Simulation summary

crystal  symmetry  method  bulk modulus B0 [GPa]
Tl2HfS3  P21/m  r²SCAN  29
Sr2CoGe2O7  P-421m  r²SCAN  85